First-principles data

[DFT (r2SCAN)] copper magnesium plutonium oxide (CuMgPu2O8) (Cmmm): nearest neighbours (Pu–O) = 1.89 Å, nearest neighbours (Cu–O) = 1.91 Å, nearest neighbours (Mg–O) = 1.97 Å
[DFT (r2SCAN)] Hf-Pd-Ag compound Hf4PdAg (P4/mmm): mean interband ε2 from 800 to 2500 nm = 34